## orthorhombic La₄RuPt₃ (Pmm2, No. 25)
r²SCAN results
remark: the crystal is unstable
energy release (−ΔE) on reactive uptake of H₂: 1.89 eV per molecule

## CrB-type scandium monosilicide
r²SCAN results
energy release (−ΔE) on reactive uptake of H₂: 0.51 eV per molecule
gravimetric H₂ uptake in the first step: 2.76 %